Computed values

| Formula | Symmetry | System | Method | Remark | Result |
|---|---|---|---|---|---|
| monoclinic HfO₂ | - | titanium at an interstitial site (Tiᵢ), charge +2, atom: Hf with 7 O at 2.07 to 2.25 Å and 1 Ti at 2.53 Å, 2.5 Å from the defect | r2SCAN ΔSCF | such values missed their lab check, which had only other elements; the ground state's spin is unsure; the frozen core may make Hf's shifts 10 to 20% too large | initial-state contribution to the Hf 4f core-level shift relative to the perfect crystal 0.06 eV |
| isolated neutral Ni–Tl atom pair | - | lowest-energy electronic solution found | scalar-relativistic r2SCAN | - | energy of the next electron configuration found above the lowest at 1.3 Å separation 0.58 eV; energy of the next electron configuration found above the lowest at 1.4 Å separation 0.08 eV; energy of the next electron configuration found above the lowest at 1.5 Å separation 0.55 eV; energy of the next electron configuration found above the lowest at 1.6 Å separation 0.89 eV; energy of the next electron configuration found above the lowest at 1.8 Å separation 0.64 eV; energy of the next electron configuration found above the lowest at 2 Å separation 0.08 eV |
| formation of the SbBr₂⁺/NH₂⁻ ion pair in electron collisions with free SbBr₂(NH₂) molecules | - | - | B2GP-PLYP-D3(BJ)//ωB97X-D3(BJ) | not checked against measurements | thermodynamic energy threshold E_thr at 0 K 10.16 eV |
| 4H-CSi | P6₃mc, no. 186 | aluminum–vacancy defect pair (Al_Si–V_C), 4H polytype, charge 0, spin 1/2, on the hexagonal site of C and the quasi-cubic site of Si, about Cs symmetry, nucleus: Si with 3 C at 1.87 to 1.88 Å, with the most spin | HSE06 | the isotropic part lacks core polarization | ²⁹Si isotropic hyperfine coupling constant -345 MHz; anisotropic ²⁹Si hyperfine constant b (A∥ = a + 2b) -49.1 MHz |
| O at the asymmetric 31° grain boundary (-5 -3 4)/(-3 2 1) in θ-CuAl2 | - | lowest arrangement found, 3.63 solute atoms per nm² | r2SCAN | not checked against measurements; the solute changed the boundary's structure | avg. per-solute segregation energy (ref. ground-state site in bulk CuAl₂, negative = attractive) -0.35 eV |
| gas-phase reaction MoCl → Mo + Cl | - | - | ωB97M-V//PBE0-D3(BJ) | - | bond dissociation enthalpy (BDE) at 298 K 376.4 kJ mol⁻¹; reaction free energy at 298 K and 1 bar 350 kJ mol⁻¹; reaction free energy at 500 K and 1 bar 332 kJ mol⁻¹; reaction free energy at 700 K and 1 bar 313 kJ mol⁻¹ |
| aqueous conversion of [Ba(C2H4O7P2)(H2O)6]²⁻ (distorted capped square antiprismatic, singlet, ligand bound by 3 phosphoryl O, protonated at alcohol O) to [Ba(C2H4O7P2)(H2O)5]²⁻ (dodecahedral, singlet, ligand bound by 3 phosphoryl O, protonated at alcohol O) | - | balanced by liquid water; ligand, in any protonation state: 1-hydroxyethane-1,1-diphosphonate | r2SCAN-D4/SMD//B3LYP-D4 with no outer waters | not checked against measurements | standard Gibbs energy change (ΔG°, 25 °C) 13.4 kJ mol⁻¹ |
| Mo3/Si₀.₅Ge₀.₅(100)-(2×1):H (one H per surface dimer atom) | - | best structure found, including reacted configurations | r2SCAN+rVV10 | an atom lies within the surface; it reacts with the surface, and a lower structure may well be missing | d_min(Mo-Mo) in the cluster 2.38 angstrom; distance to the nearest surface H atom 1.81 angstrom; total Hirshfeld spin moment of the cluster 0.0 μB; cluster adhesion energy referenced to the unrelaxed gas-phase cluster in its supported shape (positive means bound) 7.91 eV |
| non-crystalline In–Ga–Zn oxide with [In]:[Ga]:[Zn] = 4:2:3 | - | Zn atom (bonded to 4 O at 1.96 to 2.08 Å), undefected host, quenched structure no. 5 | r2SCAN with semicore states | such values missed their lab check; a learned potential made the glass | ⁶⁷Zn quadrupolar coupling constant C_Q -20.4 MHz |
| cyclo[CH₂CH₂CH₂CH₂CH₂CH₂](ads) → cyclo[CH₂CH₂CH₂CH₂CH₂CH](ads) + H(ads) over Si-terminated Mo₅Si₃ (110) | - | - | RPBE//rev-vdW-DF2 | not checked against measurements | energy of reaction with all species adsorbed separately -0.11 eV |
| Si(100)-(2×1) with one OH and one H on each dimer, all OH on the same side of the dimer row, after replacing 3.4 OH per nm² by F | - | removal of one surface atom as SiF(g), 1.18 nm² slab cell | RPBE//r2SCAN+rVV10 | not checked against measurements; an upper bound | minimum removal energy over the sites sampled, any ligands coming from the surface 5.31 eV |
| Co(PF₂)* ⟶ Co* + PF₂* dissociation on the mixed Al/Co-terminated (110) facet of CoAl | - | - | rev-vdW-DF2 | this method missed its lab check | activation barrier relative to the adsorbed reactant 0.13 eV |
| gas-phase dissociative electron attachment e⁻ + TiCpH2 → TiH2⁻ + Cp | - | - | B2GP-PLYP-D3(BJ)//ωB97X-D3(BJ) | not checked against measurements; a ground state's spin is unsure | thermodynamic energy threshold E_thr at 0 K 3.72 eV |
| Cu | Fm3̄m, no. 225 | biaxial tension, εxx = εyy, σzz = 0, z ⊥ (111) | r2SCAN | - | stiffness of the softest long-wavelength acoustic mode at 8% biaxial strain 7.1 GPa; stiffness of the softest long-wavelength acoustic mode at 10% biaxial strain 2.6 GPa |
| single Ir atom on freestanding 1H-MoSe₂ monolayer with two adjacent Se column vacancies (four Se atoms missing) | - | saddle-point geometry for through-sheet diffusion | r2SCAN+rVV10 | - | sheet deformation energy 0.67 eV |
| bare W(110) | - | N atom (in C4H12N2Sn; bonded to 2 C and Sn) of reacted Sn(NMe2)4 (split into C4H12N2Sn (on W) and 2 × C2H6N (on W)), coverage 0.88 per nm² | PBEsol ΔSCF on r2SCAN+rVV10 geometries | not checked against measurements; other products may be lower; the hole is probably overscreened in this small cell; a charge-transfer final state, so the main line may lie higher | ΔBE(N 1s) relative to N bound to 2 C and Sn in TDMASn vapor after adding the pre-adsorption work function φ -0.58 eV |